First-principles data

compound & system & theory & remark & energy relative to the bulk α (corundum, R-3c) phase and free H2O at 0 K [meV per cation] & energy of the crystal that it was cut from relative to the bulk α (corundum, R-3c) phase [meV per cation] \\
\hline
a free-standing (001) film of 6 cation layers cut from θ (C2/m) Al2O3 & indexed on a 11.8 × 2.9 × 5.6 Å cell, 2×1 cell, with 5 H2O taken up on each face per 34 Å² cell & one-shot HSE06 on r²SCAN+rVV10 orbitals and geometries & not checked against measurements & -116.7 & 45.1 \\